According to DD-RSH-CAM, an Ag interstitial defect in zinc-blende AlSb has a distance from the Ag atom to its nearest neighbour, Al (charge +1) of 2.74 Å and a distance from the Ag atom to its nearest neighbour, Al (charge 0) of 2.71 Å.